Calculated properties

Q: What does HSE06 on r²SCAN geometries give for a Zn atom (bonded to 4 O at 1.94 to 2.02 Å) (the higher in coupling of 2 such) in amorphous Ga-Zn oxide (Ga:Zn = 1:1) (defect-free, quenched sample 5) (remark: such values missed their lab check; a learned potential made the glass)?
A: The C_Q(⁶⁷Zn) is 24.2 MHz.

Q: What does LAK on r²SCAN geometries give for a Zn atom (bonded to 4 O; 3.19 Å from the defect) at interstitial H (charge +1; as a hydroxyl; nearest metals Zn at 2.4 Å, Zn at 2.5 Å, Zn at 2.5 Å, Zn at 2.6 Å and Zn at 2.8 Å) in amorphous Ga-Zn oxide (Ga:Zn = 1:5) (remark: such values missed their lab check; a learned potential made the glass; includes a lasting rearrangement of the glass)?
A: The C_Q(⁶⁷Zn) is 22.6 MHz.

Q: What does DFT (r2SCAN) give for a Zn atom (bonded to 4 O and 1 H; to 4 O without the defect; 1.73 Å from the defect) at interstitial H (charge -1; as H on metal; nearest metals Zn at 1.6 Å, Zn at 1.7 Å, Zn at 2.0 Å, Zn at 2.7 Å and Zn at 3.4 Å) in non-crystalline Ga-Zn oxide of metal composition Ga:Zn = 1:2 (remark: such values missed their lab check; a learned potential made the glass; usually not the lowest form at this charge)?
A: The C_Q(⁶⁷Zn) is -10.1 MHz and the asymmetry parameter of the nuclear quadrupole interaction is 0.55.

Q: What does LAK on r²SCAN geometries give for a Zn atom (bonded to 5 O; to 4 O without the defect; 3.17 Å from the defect) at an O vacancy holding one H (charge -1; as H on metal; the missing O was bonded to 2 Ga and 1 Zn; nearest metals Ga at 1.4 Å, Zn at 1.9 Å, Ga at 2.3 Å, Ga at 3.0 Å and Zn at 3.4 Å) in amorphous InGaZnO4 (remark: such values missed their lab check; a learned potential made the glass; it may ionize in a larger cell; metals trap two of the electrons, and in HSE06 such forms are almost never as stable as charge +1)?
A: The C_Q(⁶⁷Zn) is 20.7 MHz.

Task: estimate the HSE06 on r²SCAN geometries result for a Zn atom (bonded to 4 O; 3.52 Å from the defect) at an O vacancy holding one H (charge +1; as H on metal; the missing O was bonded to 4 Zn; nearest metals Zn at 1.8 Å, Zn at 1.8 Å, Zn at 2.0 Å, Zn at 2.4 Å and Zn at 3.1 Å) in amorphous In-Zn oxide (In:Zn = 1:2) (remark: such values missed their lab check; a learned potential made the glass).
Answer: C_Q(⁶⁷Zn) 32.6 MHz

Q: What does DFT (r2SCAN) give for a Zn atom (neighbours O at 2.01, 2.01 and 2.04 Å; H at 1.68 Å; nearest metal Zn at 2.79 Å; 1.68 Å from the defect) at an O vacancy holding one H (charge +1; as H on metal; the missing O was bonded to 2 In and 2 Zn; nearest metals Zn at 1.9 Å, In at 2.1 Å, Zn at 2.6 Å, In at 3.0 Å and In at 3.6 Å) in non-crystalline In-Zn oxide of metal composition In:Zn = 1:1 (remark: such values missed their lab check; a learned potential made the glass)?
A: The C_Q(⁶⁷Zn) is -11.4 MHz and the asymmetry parameter of the nuclear quadrupole interaction is 0.65.

Task: estimate the DFT (r2SCAN) result for a Zn atom (bonded to 5 O at 1.94 to 2.21 Å) in non-crystalline In-Zn oxide of metal composition In:Zn = 1:5 (defect-free, melt-quenched sample 4) (remark: such values missed their lab check; a learned potential made the glass).
Answer: C_Q(⁶⁷Zn) -18.4 MHz and asymmetry parameter of the nuclear quadrupole interaction 0.40

Task: estimate the HSE06 on r²SCAN geometries result for a Zn atom (bonded to 5 O; 3.43 Å from the defect) at an O vacancy (charge +2; the missing O was bonded to 3 In; nearest metals In at 1.9 Å, In at 2.2 Å, In at 2.5 Å, In at 3.0 Å and In at 3.2 Å) in non-crystalline In-Zn oxide of metal composition In:Zn = 2:1 (remark: such values missed their lab check; a learned potential made the glass).
Answer: C_Q(⁶⁷Zn) 26.4 MHz